PET-OMat-S (machine-learned potential) gives hexagonal Hf3Zr3GeSi2 [#189] (biaxial ε∥ = +1%, (11-20) plane) a V/N of 19.8 Å^3/atom.
TM predicts that tetragonal Ca2Sr2SiGe [#115] (under 4.5 GPa) has a V/N of 30.0 Å^3/atom.